Computed values

Within DFT (r2SCAN), ordered AlAs0.4P0.6 (space group R3m) (biaxial ε_∥ = -0.75%, (0001) plane) is found to have a volume of 21.2 Å³/atom.